Simulation summary

When B27 titanium monosilicide is calculated with SevenNet-0 (machine-learned potential), the cell volume per atom is 14.9 Å³/atom. When AlN2Sc (P4/mmm) (+3% biaxial strain in the (100) plane) is calculated with PBE, the cell volume per atom is 10.7 Å³/atom. When Ge4Se5Sn (R-3m) is calculated with PBE, the heat of formation is -0.25 eV/atom. We ran HSE06@PBE on Cd2SSe (P3m1) and found that its calculated smallest valence-to-conduction band gap at the same k-point is 1.587 eV. When N5Nb2Ti3 (Immm) is calculated with PBE, the cell volume per atom is 10.1 Å³/atom. We ran PBEsol on Co4NbW (F-43m) (-0.75% uniaxial strain along [110]) and found that its calculated density is 11.95 g/cm³, its nearest-neighbor distance averaged over all atoms is 2.447 Å, its shortest Co–neighbor distance in the first coordination shell is 2.304 Å, its d_max from Co to its first coordination shell is 2.337 Å and its ⟨ε_⊥⟩ is 0.228 %. When In2Ni3S2 (R-3m) (-1.5% uniaxial strain along [0001]) is calculated with PBEsol, the density of states within about 0.2 eV of the Fermi energy is 0.492 states/eV per atom. When KNN (R3) is calculated with SevenNet-0 (machine-learned potential), the heat of formation is -2.45 eV/atom. When a sheet of arsenic selenide is calculated with r2SCAN (remark: doubtful: it includes the strain energy of another functional's geometry), the heat of formation is -0.08 eV/atom. When FeInO3 (P6_3/mmc) (+5.4% shear strain between [0001] and [11-20]) is calculated with SCAN, the density of states within about 0.2 eV of the Fermi energy is 0.257 states/eV per atom, the DOS spin polarization near E_F is 40.26 % and the largest on-site spin moment is 4.024 Bohr magnetons. We ran PBE on ScAgO2 (P63/mmc) and found that its unit-cell parameter a is 3.241 Å, its lattice parameter c is 12.46 Å, its calculated density is 5.413 g/cm³ and its nearest-neighbor distance averaged over all atoms is 2.100 Å. When Th2CeO6 (Immm) (-1.6% uniaxial strain along [001]) is calculated with MACE-MPA-0 (machine-learned potential), the cell volume per atom is 14.3 Å³/atom.